Compound  System  Method  Remark  Result
aqueous-phase attack of the HF2⁻ ion that cleaves the Si–N bond of Si(NH2)3-NH2 (a cluster representing silicon nitride)  1 further explicit water, etchant at 1 mol/L, associative path  ωB97M-V/C-PCM//B3LYP-D4  this method missed its lab check; the change with temperature is unreliable; with so few waters the barrier may be far off; ωB97M-V's Si-N barriers are far below those from measured etch rates  base-10 logarithm of the per-bond Eyring rate in s⁻¹ at 80 °C and an etchant concentration of 1 mol L⁻¹ 1.6
adsorbed W monomer on a pseudomorphic Ti double layer on Ta(110)  -  transition-state theory on RPBE with PBEsol's prefactor  not checked against measurements; the added element's arrangement is assumed  single-path hopping rate in the most favorable direction at 25 °C 1.1e+08 s⁻¹; single-path hopping rate in the most favorable direction at 100 °C 8.8e+08 s⁻¹; single-path hopping rate in the most favorable direction at 250 °C 9.8e+09 s⁻¹; single-path hopping rate in the most favorable direction at 400 °C 3.8e+10 s⁻¹
amorphous In-Ga-Zn-O (In:Ga:Zn = 5:1:6)  In atom (with a share of the trapped electrons; neighbours O at 2.10, 2.42, 2.48, 2.49 and 2.56 Å; nearest metal Zn at 2.52 Å; 2.66 Å from the defect) at interstitial H (charge -1; as a hydroxyl; nearest metals Zn at 2.3 Å, Zn at 2.6 Å, In at 2.7 Å, In at 2.9 Å and In at 2.9 Å)  r2SCAN  such values missed their lab check, which had only other elements; a learned potential made the glass; it may ionize in a larger cell; metals trap two of the electrons, and in HSE06 such forms are almost never as stable as charge +1; includes a lasting rearrangement of the glass  QCC C_Q for In-115 -528 MHz; quadrupole asymmetry parameter η 0.21
outward diffusion of F at the Cu(100) surface  the most weakly bound atom of an adsorbed layer of 5.1 F atoms/nm² (3 per cell), with the others left on the surface, from its most stable site 2.15 to 4.3 Å deep to that on the surface  RPBE on rescaled rev-vdW-DF2 geometries  not checked against measurements; metastable, as a structure with another adatom moved lies lower; a lower route may have been missed; a lower minimum on the inner side makes the barrier from there higher; the saddle leads to a state with another adatom moved  overall energy barrier without zero-point correction 0.24 eV
α-cristobalite SiO2(101) with 4.9 single silanols per nm²  reaction O-H* + B(NMe2)3 → O-B(NMe2)2* + HNMe2 (first ligand exchange), 1.63 nm² cell  rev-vdW-DF2//r²SCAN+rVV10  not checked against measurements  energy change on reactant adsorption (adsorbed minus separated) -0.75 eV; overall reaction energy ΔE (isolated reactants → isolated products) -0.38 eV; overall reaction energy at the most favourable site found (isolated reactants → isolated products) -0.64 eV; ΔE (separated reactants → adsorbed products, before desorption) -0.57 eV; desorption energy of the gaseous byproduct 0.20 eV
bare W(110) surface  surface W atom (bonded to H and 10 W, and to Si of the adsorbate; level with the adsorbate-free surface's top heavy atom; one of 2 alike) beside reacted SiH2(NEt2)2 (split into C8H21N2Si (on W) and H (on W)), coverage 0.67 per nm²  RPBE ΔSCF on r²SCAN+rVV10 geometries  its lab check passed, but had no case like this; other products may be lower  W 4f7/2 core-level binding energy relative to E_F (calibrated against one experimental peak) 31.11 eV; XPS chemical shift of W 4f7/2 from the substrate component -0.28 eV
H/Si(001)-(2×1) surface  reaction GeH3SiH3(g) + H* → SiH3* + GeH4(g) (exchange with a surface group; the molecule's Si atom gives one of its own H atoms to the leaving group, and takes the surface's) at a surface Ge atom next to Si, 2.36 nm² cell  transition-state theory on HSE06-D3(BJ)//r²SCAN+rVV10  not checked against measurements  log10 of the reaction rate per free site (s⁻¹) from the gas phase at 1 Torr and 400 °C -8.7; log10 of the reaction rate per free site (s⁻¹) from the gas phase at 1 Torr and 600 °C -6.1; log10 of the reaction rate per free site (s⁻¹) from the gas phase at 1 Torr and 800 °C -4.3; log10 of the reaction rate per free site (s⁻¹) from the gas phase at 1 Torr and 1000 °C -3.1; common logarithm of the rate coefficient in s⁻¹ for reaction from the adsorbed state at T = 400 °C -1.5; common logarithm of the rate coefficient in s⁻¹ for reaction from the adsorbed state at T = 600 °C 1.8
Ni(cyclo[CCHCHCHCH])(NO) adsorbed at Ni2Al3(10-11) terminated by Al  -  RPBE//rev-vdW-DF2  the same calculation in rev-vdW-DF2 missed its lab check; some starts fell apart, so it may be short-lived  energy of formation from Ni(s), CH4(g), NH3(g), H2O(g) and H2(g) 8.11 eV